Task: estimate the a mean-field microkinetic model on r2SCAN+rVV10//rev-vdW-DF2 (worse than guessing on published processes) result for thermal Ru ALD on the Ru(0001) surface with Ru(PhEt)(1,3-CHD) precursor followed by HCOOH co-reactant (doses: 10 Pa for 2 s then 100 Pa for 10 s, with 5 s purges, PhEt: ethylbenzene, chd: 1,3-cyclohexadiene) (remark: this model missed its lab check; the model has no sink for the precursor's carbon, so any that stays limits growth; no growth of Ru, with solid C favoured; that may be false, as this functional puts deposition too far uphill).
Answer: net Ru growth per cycle at 100 °C 0.10 atoms/nm²